Computed values

Formula	Space group	Functional	Remark	Energy of mixing from Nb and Au in the Im-3m structure [meV/atom]
NbAu	Pm-3m	DFT (r2SCAN)	doubtful: it includes the strain energy of another functional's geometry	118.0